DFT results

With DD-PBE0 on HSE06 geometries, we obtain for Be on Al's site next to Zr on Al's site in wurtzite AlN in P63mc (charge +1, spin 1/2, about C1 symmetry, nucleus: Al with 4 N at 1.87 to 1.89 Å, 1.88 Å from the atom with the most spin) (remark: the isotropic part lacks core polarization) an isotropic component of the aluminum-27 hyperfine interaction of -27.7 MHz and a ²⁷Al anisotropic hyperfine constant b (A∥ = a + 2b) of 1.14 MHz.